## GaB2As2Sb (Imm2), +1% biaxial strain in the (100) plane
r²SCAN results
longest distance from B to its first shell of neighbours: 2.319 Å
strain normal to the (100) plane: -0.807 %

## In4GaB2P7 (Imm2), +2% biaxial strain in the (010) plane
r²SCAN results
longest distance from B to its first shell of neighbours: 2.253 Å
strain normal to the (010) plane: -1.033 %